AM05 predicts that Mg$_{2}$Pb$_{3}$S$_{3}$Se$_{2}$(11$\bar{2}$0) (space group R$\bar{3}$m) (film thickness 4.0 Å) has an electron affinity (EA) of 2.76 eV.
r²SCAN+rVV10 predicts that CoRhF$_{6}$(11$\bar{2}$0) (space group R$\bar{3}$) (film thickness 12.4 Å) has an electron affinity (EA) of 7.64 eV.
HSE predicts that the (11-20) surface of Th2N2S (space group P-3m1) (12.0 Å film) has an electron affinity (EA) of 1.81 eV.
GGA-PBEsol predicts that the (110) surface of monoclinic HfO2 (space group P21/c) (7.2 Å film) has an electron affinity (EA) of 2.09 eV. As measured, HfO2 (phase not stated) has an electron affinity of 2.5 eV.
HSE06@PBE predicts that scheelite-type barium tungsten oxide(001) (space group I4$_{1}$/a) (film thickness 6.3 Å) has an electron affinity (EA) of 1.49 eV.
MS1 gives NaAlSe$_{2}$(010) (space group C2/c) (film thickness 13.2 Å) an electron affinity (EA) of 2.63 eV.
r²SCAN+D3(BJ) gives a two-dimensional (2D) nanosheet of bismuth tellurium chloride (space group P6$_{3}$mc) (number of layers: 3) (remark: doubtful) an electron affinity (EA) of 4.00 eV.
BEEF-vdW predicts that Ca$_{2}$CdSb$_{2}$(010) (space group Cmc2$_{1}$) (film thickness 8.6 Å) has an electron affinity (EA) of 2.98 eV.
HISS predicts that the (001) surface of SnGe2 (space group I41/amd) (9.0 Å film, hydrogen-capped) (remark: doubtful: this k-mesh is coarse for a metal) has an electron affinity (EA) of 3.75 eV.
GAM gives BaIrSbO$_{6}$(11$\bar{2}$0) (space group P312) (film thickness 8.0 Å) an electron affinity (EA) of 5.32 eV.
HSE gives a two-dimensional (2D) nanosheet of AsP an electron affinity (EA) of 3.79 eV.
r²SCAN gives the (11-20) surface of Ti2SnO6 (space group P-31m) (10.0 Å film) an electron affinity (EA) of 5.05 eV.
DFT-LDA gives a two-dimensional (2D) nanosheet of In$_{2}$PbF$_{4}$ (space group I4/mmm) (number of layers: 2) an electron affinity (EA) of 3.79 eV.
HISS+SOC predicts that the (010) surface of Sr2YTaO6 (space group P21/c) (11.7 Å film) has an electron affinity (EA) of 1.57 eV.
HSE gives the (010) surface of Ga5NPAs3 (space group Cm) (3.8 Å film) an electron affinity (EA) of 3.21 eV.
HISS gives Cs$_{2}$AgCuO$_{4}$(010) (space group Amm2) (film thickness 13.0 Å) an electron affinity (EA) of 2.12 eV.
HSE predicts that Sc$_{2}$Se$_{2}$Te(100) (space group Immm) (film thickness 7.8 Å) has an electron affinity (EA) of 3.71 eV.
HSE predicts that InBiSe$_{2}$(10$\bar{1}$0) (space group R$\bar{3}$m) (film thickness 6.1 Å) has an electron affinity (EA) of 3.78 eV.
GGA-PBEsol gives the (010) surface of K2PbSeTe (space group P21/m) (11.3 Å film) an electron affinity (EA) of 2.63 eV.
r²SCAN+D3(BJ) predicts that ordered Sc$_{0.6}$Ga$_{0.4}$N(010) (space group Immm) (film thickness 6.7 Å) has an electron affinity (EA) of 2.92 eV.
DFT-LDA predicts that Li$_{2}$SrSe$_{2}$(11$\bar{2}$0) (space group P$\bar{3}$m1) (film thickness 6.4 Å) has an electron affinity (EA) of 2.71 eV.
HSE gives K$_{2}$CaSn$_{2}$S$_{4}$(100) (space group C2/m) (film thickness 13.0 Å) an electron affinity (EA) of 2.69 eV.
PBEsol+D3(BJ) gives AlSiP$_{3}$(100) (space group Pnma) (film thickness 5.9 Å) (remark: doubtful: the cells may differ in a second way, such as a distortion that only some of them made, so their differences needn't come from the stated change) an electron affinity (EA) of 4.10 eV.
HSE06+D3 gives a two-dimensional (2D) nanosheet of cadmium dibromide (space group R$\bar{3}$m) (number of layers: 2) an electron affinity (EA) of 3.76 eV.
r²SCAN+rVV10 predicts that Li$_{2}$HgSiSe$_{4}$(100) (space group I$\bar{4}$2m) (film thickness 14.3 Å) has an electron affinity (EA) of 4.15 eV.
WC gives magnesium hafnate(10$\bar{1}$1) (space group R$\bar{3}$) (film thickness 4.4 Å) an electron affinity (EA) of 1.12 eV.
HISS predicts that γ-manganese(IV) oxide(001) (space group C2/m) (film thickness 6.0 Å) (remark: not the ground state) has an electron affinity (EA) of 6.87 eV. Experimentally, MnO2 (β, P42/mnm) has an electron affinity of 5.29 eV (pyrolytic, n-type, high vacuum after heat treatment).
r²SCAN gives the (010) surface of Cd5S3SeTe (space group Imm2) (4.3 Å film) an electron affinity (EA) of 3.60 eV.
HSE gives the (010) surface of TiGa2F8 (space group C2/m) (3.4 Å film) an electron affinity (EA) of 5.29 eV.
mTASK predicts that NaAg$_{4}$Cl$_{5}$(100) (space group I4/mmm) (film thickness 7.7 Å) has an electron affinity (EA) of 2.30 eV.
TM predicts that Bi$_{2}$S$_{2}$Se(010) (space group Immm) (film thickness 11.1 Å) has an electron affinity (EA) of 4.06 eV.
r²SCAN gives cubic ruthenium diselenide(001) (film thickness 9.0 Å) an electron affinity (EA) of 4.24 eV.